DFT results

crystal, space group, case, experiment, theory, remark, result
ordered Sn0.5Ge1.5SiN4, Pm, "neutral vacancy on the Si sublattice (site 1 of 2), 28-atom cell", -, AM05, "doubtful: the moment doesn't fit the electron count, so bands are partly filled on this k-mesh", total spin magnetic moment of the cell 2.416 μB; maximum spin magnetic moment on a single atom 0.580 μB
trisilicon tetranitride, -, "(0001)-oriented film, about 7 Å thick, with As for the outermost N", -, DFT (PBE), -, E_vac − E_VBM 5.32 eV
S4TaW, P-3m1, "Br replacing S (site 4 of 4), 1 in 24", -, rev-vdW-DF2, -, density of states within about 0.4 eV of the Fermi energy 0.313 states/eV per atom
CCrMoN, P-6m2, "(11-20)-oriented surface, 5.5 Å film", -, DFT (PBEsol), doubtful, density of states within about 0.2 eV of the Fermi energy 0.874 states/eV per atom
ordered Bi2Sn1.5Ge0.5O7, R-3m, -, -, SevenNet-l3i5+D3(BJ) (machine-learned potential), doubtful: the cell and its end members may not have kept one structure, mixing enthalpy with respect to Fd-3m Bi2Sn2O7 and Fd-3m Bi2Ge2O7 0.018 meV per atom
OSeZr, P2_13, "(001)-oriented surface, 11.6 Å film", -, DFT (PBE), -, "calculated direct gap Eg,dir 1.601 eV"
Mg3S2Se, I-4m2, "neutral vacancy on the Se sublattice, 30-atom cell, from the pure elements", -, MACE-MPA-0 (machine-learned potential), -, formation energy 4.36 eV
hcp Al, P63/mmc, "(11-20) surface, 10.0 Å film", "Al (Fm-3m): mean surface energy 1.14 J/m² (at 23-32% of melting temperature, possibly oxidized surface, void annealing)", EAM (force field), -, γ_surf 0.98 J/m^2
H4MgCdO4, C2/m, "sheet, 1 layer", -, PBE+D3(BJ), -, CBM effective mass 0.53 m0
Ta3VO8, Cmmm, "neutral Ta vacancy (site 2 of 2), 24-atom cell, from the pure elements", -, DFT (PBEsol), doubtful: it includes the strain energy of another functional's geometry, formation energy 3.16 eV
Al7Cu, Pmmm, "(110)-oriented surface, 9.1 Å film", -, DFT (PBEsol), -, avg. NN distance rNN 2.709 Å; z_max − z_min of the slab's atomic positions 7.066 Å; shortest interatomic distance 2.576 Å
4H-carborundum, -, "(10-10)-oriented surface, 5.3 Å film, hydrogen-capped", -, DFT (PBE), -, electron affinity (EA) 1.61 eV
Ag3Br2Cl2Na, P4mm, "neutral vacancy on the Cl sublattice (next to 2 Ag and 4 Na), 32-atom cell, from the pure elements", -, MACE-MPA-0 (machine-learned potential), -, formation energy 2.58 eV
C2TaZr, P4/mmm, -, -, LAK, -, density of states within about 0.4 eV of the Fermi energy 0.222 states/eV per atom
wurtzite indium monophosphide, P6_3mc, "(10-10)-oriented surface, 7.1 Å film", "InP (F-43m): surface energy 0.86 J/m² (single crystal, (110) face, indentation bend fracture)", r2SCAN meta-GGA, -, γ_surf 0.61 J/m^2
Sc5InN6, C2/m, "(100) surface, 9.5 Å film", -, DFT (PBEsol), -, γ_surf 2.78 J/m^2
niobium monophosphide, I4_1md, "(110)-oriented surface, 8.2 Å film", -, revTPSS, -, E_vac − E_VBM 3.91 eV
ordered NiGe0.5Si0.5, Pmn2_1, -, -, DFT (PBE), -, heat of formation -0.40 eV/atom
CSi2Sn, I-42d, -, -, DFT (PBEsol), -, calculated bandgap 0.00 eV
C5NbTa2V2, Immm, "(001)-oriented surface, 7.7 Å film", -, revPBE, -, vacuum work function 3.69 eV
ordered In0.25Ga0.75Te0.5Se0.5, P3m1, -, -, PBE+D3(BJ), -, unit-cell parameter a 3.996 Å; unit cell dimension c 16.38 Å
ordered In0.6Al0.4As0.4P0.6, Cm, -, -, DFT-LDA, -, calculated bandgap 0.57 eV
CdPbTe2, R-3m, "(10-10)-oriented surface, 7.8 Å film", -, HSE06 hybrid DFT, -, E_vac − E_VBM 5.34 eV
delta-tungsten mononitride, P-6m2, "Mo replacing W, 1 in 18", -, PET-MAD-S 1.6 (machine-learned potential), -, substitutional energy -0.58 eV